Task: estimate the r²SCAN result for zinc blende Al0.83Sc0.17N with compensating vacancies on 4.17% of the cation sites and compensating vacancies on 4.17% of the N sites (stress-free, one quasi-random Al38Sc8N46 cell) (remark: not checked against measurements).
Answer: total energy relative to the wurtzite structure 70.5 meV per formula unit

Task: estimate the rev-vdW-DF2//r2SCAN+rVV10 result for the etch step (*Si)(*SiH)2SiH + HF(g) → (*SiH)2SiHF + *SiH (HF breaking the Si-Si back bond) on Si(110) with a single hydrogen atom chemisorbed on each first-layer silicon atom (1.25 nm² cell) (remark: r2SCAN+rVV10 missed its lab check on barriers).
Answer: activation barrier relative to the adsorbed reactants 1.75 eV, energy of the transition state with respect to the infinitely separated reactants 1.62 eV and back-reaction barrier 2.20 eV

Q: What does HISS give for Cu_Hf in ordered Hf0.5Zr0.5O2 (Pc) (net spin 2 μB at charge -1 and 1 μB at charge -2) (remark: the host also self-traps holes; such barriers missed their lab check, and real ones can be far lower)?
A: The classical barrier to hole trapping by the defect in charge state -2, from configuration-coordinate curves is 0.11 eV and the Marcus barrier for hole capture in charge state -2 is 0.07 eV.

Task: estimate the r2SCAN+rVV10 result for Hf_Mo in 2H-MoTe2 (remark: this charge state isn't settled).
Answer: net atomic charge of Hf from Bader analysis, defect charge state 0 1.64 e

Task: estimate the r2SCAN ΔSCF result for interstitial F next to interstitial O in diamond-cubic Ge (Fd-3m) (at the measured lattice, charge -1, atom: Ge with 1 O at 1.79 Å, 1 F at 2.13 Å and 3 Ge at 2.42 to 2.48 Å, 1.8 Å from the defect) (remark: such values missed their lab check; one k-point can split like atoms by about 0.3 eV).
Answer: initial-state term of ΔEB(Ge 2p) (defective minus perfect crystal) -0.41 eV and final-state relaxation contribution to the Ge 2p BE shift from the perfect-lattice value 0.34 eV

Q: What does B2GP-PLYP-D3(BJ)//ωB97X-D3(BJ) give for dissociative electron capture by gaseous C2H5Br to give CH3CHBr⁻ and atomic hydrogen (parent molecule: bromoethane) (remark: not checked against measurements)?
A: The 0 K thermochemical limit for the reaction is 3.45 eV.

Q: What does PBEsol ΔSCF on r2SCAN+rVV10 geometries give for an F atom (bonded to Al of the surface) of reacted XeF2 (split into Xe (with no bond to the surface) and 2 × F (on Al)) on OH-terminated amorphous Al2O3 (7.2 OH nm⁻²) (coverage 0.90 per nm²) (remark: not checked against measurements; one small patch, and a learned potential made the glass; the surface is metastable, as it has a lower form; other products may be lower)?
A: The F 1s binding energy minus that of F bonded to Xe in gaseous XeF2 is -1.65 eV.

Task: estimate the ωB97X-D3(BJ) result for gaseous InMe3(NMe3) (name: trimethyl(trimethylamine)indium).
Answer: Hirshfeld partial charge on indium 0.47 e, Hirshfeld charge on each CH3 ligand -0.24 e and Hirshfeld charge on the trimethylamine ligand 0.25 e

Q: What does GGA-PBEsol give for Al0.67Sc0.33N in the sodium chloride structure with Ca occupying 6.25% of the cation positions and 2.08% of the N positions left vacant to balance the charge (stress-free, one quasi-random Al29Sc16Ca3N47 cell) (remark: not checked against measurements)?
A: The unit-cell edge length a is 4.267 angstrom.

Task: estimate the r2SCAN+rVV10 result for the reaction Mo(NtBu)2(NMe2)2 → Mo(NtBu)2(NMe2)* + NMe2* (Mo(NtBu)2(NMe2)2 = bis(tert-butylimido)bis(dimethylamido)molybdenum) at a full inhibitor layer of 3-hexyne (bound by hexyne → C6H9* + ½ H2; 3.3 per nm²), less one molecule per cell, on clean Mo(110) (1.54 nm² cell) (remark: not checked against measurements; from a constrained structure, not a true saddle).
Answer: energy of the transition state with respect to the separated reactants 1.79 eV, activation energy from the adsorbed state 2.73 eV and transition-state destabilization by the inhibitor (positive if raised), inhibited minus uninhibited surface at their respective best sites 6.45 eV

Q: What does GGA-PBEsol give for the band of the skeletal bend at N bonded to two C and Hf (mixed with the torsion of CH3 bonded to N; Hf-N stretch of N bonded to two C and Hf; one mode per cell) at the reacting site after the step O-Hf(C5H5)(NMe2)2* → O-HfH(C5H5)(NMe2)* + MeN=CH2 (earlier: HfCp(NMe2)3 binds at O-H and loses NMe2 as HNMe2) on Q³ α-cristobalite SiO2(101) surface (4.9 SiOH nm⁻²) (1.6 nm² cell) (remark: not checked against measurements; the product may have lower forms)?
A: The out-of-plane IR intensity per cell is 1.5 km/mol.

Task: estimate the r2SCAN+rVV10 result for AlCl3 on GaN(10-10) with every top Ga capped by one NH2 and every top N capped by one H (coverage 1.01 per nm², intact).
Answer: net atoms-in-molecules (Bader) charge on the adsorbate 0.03 e and vacuum level shift upon adsorption 1.92 eV

Task: estimate the transition-state theory on ωB97M-V//r2SCAN+rVV10 result for the reaction O-H* + HfCp2Me2 → O-Hf(C5H5)Me2* + CpH (HfCp2Me2 = bis(cyclopentadienyl)dimethylhafnium) at a full inhibitor layer of (dimethylamino)trimethylsilane (bound by SiMe3(NMe2) + H* → SiC3H9* + C2H7N; 2.5 per nm²), less one molecule per cell, on amorphous HfO2 surface with an OH density of 6.7 nm⁻² (1.19 nm² cell, gas at 10 Pa) (remark: not checked against measurements; from a constrained structure, not a true saddle; one patch of a glass that a learned potential made; with estimated vibrations).
Answer: log10 of the site-normalized net reaction rate in s⁻¹ at 150 °C, with competing channels neglected -19.0, log10 of the site-normalized net reaction rate in s⁻¹ at 250 °C, with competing channels neglected -15.7 and log10 of the site-normalized net reaction rate in s⁻¹ at 350 °C, with competing channels neglected -13.6

Task: estimate the r²SCAN result for O interstitial in amorphous Ga-Zn-O (Ga:Zn = 2:1) (charge -1, with O bonded to Zn at 1.96 Å, Ga at 2.03 Å, Ga at 2.07 Å) (remark: a learned potential made the glass).
Answer: net atomic charge of that O from Bader analysis -0.92 e

Q: What does scalar-relativistic ωB97M-V give for the hydrogen–mercury neutral-atom pair in isolation (lowest electronic state found, relative to the separate atoms) (remark: not checked against measurements)?
A: The two-body interaction energy at 0.07 Å separation is 8613.5 eV, the two-body interaction energy at 0.1 Å separation is 4899.7 eV, the two-body interaction energy at 0.125 Å separation is 3343.9 eV, the two-body interaction energy at 0.15 Å separation is 2383.7 eV, the two-body interaction energy at 0.2 Å separation is 1324.2 eV and the two-body interaction energy at 0.25 Å separation is 813.5 eV.

Task: estimate the HSE06 (relaxed in HSE06) result for substitutional N on the O site in amorphous In-Zn-O (In:Zn = 5:1) (at an O site originally bonded to Zn at 1.87 Å, Zn at 1.91 Å, In at 2.03 Å, Fermi level at the conduction band minimum, against ½N2 and ½O2) (remark: a learned potential made the glass; not checked against measurements, and a related check on crystals missed; one site in one model).
Answer: E^f (q = +1) 4.70 eV, E^f (q = 0) 4.53 eV and E^f (q = -1) 4.51 eV

Q: What does ωB97M-V/C-PCM//B3LYP-D4 with no outer waters and a literature proton hydration energy give for the formation of [WO2Cl(OH)3]²⁻(aq) and H⁺(aq) from [WO2Cl(OH)2(H2O)]⁻(aq) (remark: the same calculation in ωB97M-V/SMD missed its lab check)?
A: The pKa (25 °C) is 10.4.

Q: What does harmonic transition-state theory on rev-vdW-DF2 give for the surface reaction CCH2CH2CCCHCHC_ads → CCHCH2CCCHCHC_ads + H_ads on single-crystal Ru(0001) (remark: this method missed its lab check on barriers)?
A: The log10(k1/s⁻¹), forward step, T = 200 °C is 8.7, the log10(k1/s⁻¹), forward step, T = 300 °C is 9.5, the log10(k1/s⁻¹), forward step, T = 400 °C is 10.0 and the log10 of the reverse reaction rate per site in s⁻¹ at unit coverages and 300 °C is 7.4.

Q: What does rev-vdW-DF2 on r2SCAN+rVV10 geometries give for the reaction Si-C + H2O → Si-OH + H-C of one molecule with one Si-C bond in amorphous SiOCN with 11 at.% H (Si40O40N18C10H14 model) (at one 1.98 Å bond picked for a low transition state and for a low product, with the attacked Si bonded to 2 O, 1 N and 1 C, and the leaving C to 2 H and 2 Si at angles of 97°, 109° and 140° to the bond) (remark: barely checked against measurements; the glass is a bond-switching model; probably about 0.2 eV too low, to judge by coupled cluster on molecules)?
A: The ΔE‡ (relative to the separated gas molecule and glass) is 0.70 eV and the activation energy relative to the molecule's lowest-energy state next to the bond is 1.28 eV.

Q: What does r²SCAN give for a Ga atom (bonded to 5 O; to 4 O without the defect; 2.40 Å from the defect) at interstitial H (charge -1; as a hydroxyl; nearest metals Ga at 2.4 Å, Zn at 2.8 Å, In at 2.9 Å, Ga at 3.0 Å and Ga at 3.2 Å) in low-density a-InGaZnO4 model with ρ = 5.24 g·cm⁻³ (remark: not checked against measurements; a learned potential made the glass; it may ionize in a larger cell; metals trap two of the electrons, and in HSE06 such forms are almost never as stable as charge +1; includes a lasting rearrangement of the glass; without the cell's charged background, about 0.2 eV higher per unit of positive charge; with the core hole its sign may differ)?
A: The ΔEB(Ga 1s, initial state) with respect to the pristine-film Ga average is -0.11 eV and the defect-induced initial-state shift in the Ga 1s binding energy of the same atom is 0.03 eV.

Q: What does PBEsol ΔSCF on r2SCAN+rVV10 geometries give for a C atom (in C2H5; bonded to 3 H and C) of reacted C2H4 (turned into C2H5 (with H from the slab, on Si)) on Si0.5Ge0.5(100)-(2×1), with one H on each dimer atom (coverage 0.82 per nm²) (remark: not checked against measurements; one random arrangement of the alloy; other products may be lower)?
A: The BE(C 1s) − BE(C 1s, C bonded to 2 H and C in C2H4 gas) is -1.54 eV.

Q: What does r2SCAN-D4/SMD//B3LYP-D4 with no outer waters give for the aqueous equilibrium [ZnF2(H2O)4] + F⁻ ⇌ [ZnF3(H2O)2]⁻ + 2 H2O (remark: the same calculation in ωB97M-V/SMD missed its lab check; the method's mean absolute error on like measurements is 8.8 log units)?
A: The log10 of the complex formation constant at 25 °C is 12.0.

As measured, undoped WC (P-6m2) has a band gap of 0 eV (a metal, no gap).
Q: What does PBEsol on rescaled r2SCAN geometries give for a freestanding [10-10]-oriented nanowire, 0.65 nm in diameter, of WC (P-6m2) (16 atoms per repeat, as W8C8) (remark: functionals differ widely on its moments)?
A: The calculated band gap energy Eg is 0.26 eV.

Task: estimate the rev-vdW-DF2//r2SCAN+rVV10 result for ClF3 adsorbed on bare monoclinic ZrO2(-111) (coverage 0.75 per nm², intact) (remark: not checked against measurements; at best metastable, as a reacted form is lower in r2SCAN+rVV10).
Answer: E_ads (negative for stable adsorption) -1.74 eV

Q: What does DD-PBE0 give for substitutional N at the O site in amorphous Ga2O3 (at an O site originally bonded to Ga at 1.86 Å, Ga at 1.89 Å, Ga at 1.96 Å) (remark: a learned potential made the glass; not checked against measurements, and a related check on crystals missed; one site in one model)?
A: The transition level ε(−/+) measured down from the CBM is 2.33 eV and the transition level ε(−/+) measured from the VBM is 2.55 eV.

Q: What does CCSD(T)//PBE0-D3(BJ) give for the gas-phase reaction AlCl(NH2)2 → Al(NH2)2 + Cl (remark: not checked against measurements)?
A: The BDE_298 is 505.9 kJ mol⁻¹.

Task: estimate the r2SCAN+rVV10//rev-vdW-DF2 result for the reaction CN* → C* + N* on Si-terminated IrSi(011) (axes b < a < c) (remark: not checked against measurements).
Answer: ΔE_rxn (species adsorbed separately) 2.01 eV

Q: What does transition-state theory on HSE06-D3(BJ)//r2SCAN+rVV10 give for the reaction C3H7Cl2Si* + H2 → C3H8Cl2Si + H* at a full inhibitor layer of trichloro(propyl)silane (bound by Si(nPr)Cl3 + H* → SiC3H7Cl2* + HCl; 2.6 per nm²) on amorphous Si3N4 with 4.3 NH2 and 4.3 NH per nm² (1.16 nm² cell, gas at 10 Pa) (remark: r2SCAN+rVV10 missed its lab check on layers' densities and losses; a higher saddle may lie on the way; its edge-sharing tetrahedra may be unusually reactive; one patch of a glass that a learned potential made; the slab has a lower form)?
A: The kB T² d ln k/dT for the reaction from the adsorbed state at 250 °C is 2.00 eV, the base-10 logarithm of the unimolecular rate constant from the adsorbed state in s⁻¹ at 250 °C is -9.3, the log10 kr (reverse reaction, kr in s⁻¹) at 250 °C is -0.4 and the log10 of the reactive sticking coefficient at 250 °C is -22.2.

Q: What does ωB97M-V/C-PCM//B3LYP-D4 give for the aqueous cleavage of the Si-N bond of Si(NH2)2F-NHSiH3 (a cluster model of silicon nitride) by water (helped by acetic acid) (3 further explicit waters, etchant at 1 mol/L, associative path) (remark: this method missed its lab check; in ωB97M-V/SMD it lies below a neighboring minimum, so is no barrier from that side)?
A: The G(TS2) − G(separated reactants) for H transfer at 25 °C is 5.9 kJ mol⁻¹.

Q: What does r²SCAN give for a Ga atom (neighbours O at 1.81, 1.83 and 1.85 Å; nearest metal Zn at 2.80 Å; 1.88 Å from the defect) with the most spin in its sphere at an O vacancy (charge +1; the missing O was bonded to 1 Ga and 2 Zn; nearest metals Zn at 1.8 Å, Ga at 1.9 Å, Zn at 2.3 Å, Zn at 3.5 Å and Zn at 3.6 Å) in amorphous oxide with a metal composition of In:Ga:Zn = 1:1:4 (remark: a learned potential made the glass; this form is never the stable one in HSE06)?
A: The s-like net spin within the atom's PAW radius is 0.051 electrons, the spin-up minus spin-down p occupancy of the atom's PAW sphere is 0.082 electrons and the d spin density integrated over the atom's PAW sphere is 0.011 electrons.

Q: What does r2SCAN + a Boltzmann size-effect model give for LiIr (P-6m2) ((11-20) top surface, current along [0001], single crystal with fully diffuse surfaces) (remark: not checked against measurements; its bulk resistivity comes from a calculation that missed its lab check)?
A: The 295 K resistivity of a square nanowire, 5 nm × 5 nm cross-section is 5040 μΩ cm, the 295 K resistivity of a square nanowire, 10 nm × 10 nm cross-section is 3040 μΩ cm and the 295 K resistivity of a square nanowire, 20 nm × 20 nm cross-section is 2070 μΩ cm.

Q: What does ωB97M-V//PBE0-D3(BJ) give for the gas-phase reaction Rh(hfac)(C2H4)2 + NH3 → Rh(NH2)(C2H4)2 + Hhfac (hfac: hexafluoroacetylacetonato) (remark: not checked against measurements)?
A: The enthalpy change of the reaction at 298 K is 194.2 kJ mol⁻¹, the Gibbs free energy of reaction at 298 K and 1 bar is 177 kJ mol⁻¹, the Gibbs free energy of reaction at 500 K and 1 bar is 164 kJ mol⁻¹ and the Gibbs free energy of reaction at 700 K and 1 bar is 150 kJ mol⁻¹.